Calculated properties

monoclinic ordered Ge₁.₅Si₁.₅N₄ [Cc] was studied in PBEsol (remark: doubtful), where its formation energy per atom equals -0.73 eV atom⁻¹.
The Cl_{O} defect (next to 2 Nb and 1 Ru) in orthorhombic NbRuO₄ [Cmmm] (sublattice concentration 1/16) was studied in PBE (remark: doubtful: it includes the strain energy of another functional's geometry), where its energy of substitution equals 2.31 eV.
Within LDA, TiPtSi [Pnma] (remark: doubtful: it includes the strain energy of another functional's geometry) is found to have a formation energy per atom of -1.07 eV atom⁻¹.
The (11-20) surface of In4GaP3As2 [R3m] (6.2 Å film) was studied in PBEsol, where its IP equals 5.13 eV.
Within PET-MAD-S 1.6 (machine-learned potential), the (110) surface plane of zinc blende aluminum arsenide (8.1 Å thick film) is found to have a surface energy γ of 0.84 J m-2.
Within PBEsol, the (010) surface plane of monoclinic ordered Hf₀.₅Zr₀.₅O₂ [Pc] (10.5 Å thick film) is found to have an E_vac − E_CBM of 3.26 eV.
trigonal Pt₄O₄SeS₃ [P3m1] was studied in rVV10, where its volume per atom equals 15.1 A^3/atom.
Within PBE, the (001) surface plane of monoclinic hafnium dioxide (13.2 Å thick film) is found to have an E_vac − E_CBM of 3.23 eV. Experimentally, HfO2 (phase not stated) has an electron affinity of 2.7 eV.
Within rSCAN, CsCl-type ruthenium monosilicide [Pm3̄m] (remark: doubtful) is found to have an average DOS within approximately ±0.4 eV of the Fermi level of 0.141 states/eV per atom.
The (100) surface plane of tetragonal SnPbSe₂ [P4/nmm] (6.5 Å thick film) was studied in LDA, where its E_vac − E_CBM equals 4.33 eV.
Within PBE, Al3PN2 [Cmc21] (remark: without LO-TO splitting) is found to have a highest phonon wavenumber at q = 0 (without LO–TO splitting) of 656 cm-1.
Within PBE, orthorhombic ordered Sn₀.₅Si₀.₅O₂ [C222₁] is found to have a calculated width of the largest electronic gap close to EF of 2.871 eV and a calculated energy separation between the highest filled and lowest empty states of 2.871 eV.
Within SevenNet-0 (machine-learned potential), C substituting for Ge (site 4 of 4) in Ge2STe [Cm] (1 in 16) (remark: doubtful: it relaxed to a cell whose proportions differ from the given one's by over 8%) is found to have an energy of substitution of 3.14 eV.
Within PBEsol, the (010) surface plane of monoclinic ordered GaAs₀.₂₅Sb₀.₇₅ [Cm] (10.6 Å thick film) is found to have an E_vac − E_CBM of 4.13 eV.
Within MACE-MPA-0 (machine-learned potential), the C_{N} defect (site 2 of 4) in orthorhombic Nb₅Hf₃N₈ [Pmm2] (sublattice concentration 1/16) is found to have an energy of substitution of 1.71 eV.
tetragonal ordered GaSb₀.₅P₀.₅ [P4̄m2] was studied in PBE, where its ΔH_mix relative to GaSb (F4̄3m) and GaP (F4̄3m) equals 74.70 meV atom⁻¹.
The neutral V_{Al} defect (site 2 of 3) in trigonal ordered Ga₀.₂₅Al₀.₇₅N [P3m1] (32-atom host supercell) was studied in LDA, where its mean outward NN displacement Δr around the defect equals 0.218 Å and its largest displacement magnitude among host-lattice atoms equals 0.225 Å.
The neutral V_{S} defect (site 1 of 6) in ferroelectric SnPS₃ (40-atom host supercell) was studied in r2SCAN, where its calculated width of the largest electronic gap close to EF equals 2.290 eV and its calculated energy separation between the highest filled and lowest empty states equals 2.290 eV.
Within LDA, the (0001) surface of Ti3Al [P63/mmc] (11.5 Å film) is found to have a calculated band gap Eg of 0.00 eV. Experiment gives bulk Ti3Al (P63/mmc) a band gap of 0 eV (metallic, no gap).
Within PBE, monoclinic GeHf₂N₄ [P2₁/m] (remark: doubtful) is found to have a hole effective mass mh* harmonically averaged over directions of 1.347 m0.
Within LDA, the (112̄0) surface plane of rhombohedral PbSi₉ [R3m] (5.9 Å thick film) (remark: doubtful: it includes the strain energy of another functional's geometry) is found to have a surface energy γ of 1.11 J m-2.
The neutral V_{Mg} defect in cubic SnCu₄Mg [F4̄3m] (supercell size: 24 atoms, reference: pure elements) was studied in PBE (remark: doubtful: it includes the strain energy of another functional's geometry), where its E_form equals 1.45 eV.
zinc blende Si₀.₅Ge₀.₅ was studied in PBEsol, where its volume per atom equals 21.5 A^3/atom.
An atomically thin sheet of monoclinic ordered SnS₁.₅Se₀.₅ [Pm] (2L) was studied in LDA, where its IP equals 6.52 eV.